Calculated properties

[HISS] Si dangling bond (backed by three N) near the interface of SiO2 on Si3N4 (model 2), 5.4 Å deep in a-Si3N4, measured from interface 1 (remark: one site in one model; shallow levels aren't counted; the defect moves or rebonds away from this site): stable charge state q at EF = EV (amorphous Si3N4) = 1 e, stable charge state with the Fermi level at the conduction band minimum of a-Si3N4 = -1 e